DFT results

Ta2MgO6 (Imm2) by MACE-MPA-0 (machine-learned potential) -> E_form -3.0 eV per atom